r2SCAN run on monoclinic AgVO3 [P21/m] finished: formation energy relative to the convex hull = 7 meV/atom, cohesive energy per atom = 5.06 eV atom⁻¹, volumetric mass density = 4.63 g/cc; vs observed: AgVO3 (orthorhombic): density 5200 kg/m³
r2SCAN run on LaAu8Bi3 [R3m] finished: mean interband ε″ (800–2500 nm) = 44